Crystal & Space group & Case & Method & Remark & Result \\
\hline
Ga₂In₆TeSe₇ & - & Si incorporated on the In sublattice (Si_{In}) (site 3 of 6) in a sheet, substitution level 1/12 & r²SCAN+D3(BJ) & doubtful & E_vac − EF 3.77 eV \\
hexagonal MnHf₂O₃ & P6̄2c, No. 190 & - & PBEsol+SOC & - & density of electronic states g(E) within roughly 0.4 eV on either side of the Fermi level 0.300 states/eV per atom; max. atomic spin moment ms 3.710 μB; max. abs. orbital moment on a single atom 0.007 μB \\
monoclinic Ni₃PtCr & C2/m, No. 12 & (1 0 0) surface plane, slab thickness = 6.3 Å & DFT-r2SCAN & doubtful & density of electronic states g(E) within roughly 0.2 eV on either side of the Fermi level 1.346 states/eV per atom \\
tetragonal AlCo₈ & I4/mmm, No. 139 & (1 0 0) surface plane, slab thickness = 11.1 Å & r²SCAN+rVV10 & doubtful: it includes the strain energy of another functional's geometry & surface energy per unit area 3.09 J m⁻² \\